Calculated properties

According to optPBE-vdW, NaMg2GaO4 in I-42m has a V/N of 12.8 A^3/atom.
At the PBEsol level, GaAl2B2Sb5 in R3m (-1.5% uniaxial strain along [0001]) shows a V/N of 24.1 A^3/atom.
At the PBE0-1/3+SOC level, In2GaAsSb2 in P3m1 shows a V/N of 30.2 A^3/atom.
According to PBEsol, BaSr3Au4Sn2 in C2 has a V/N of 27.2 A^3/atom.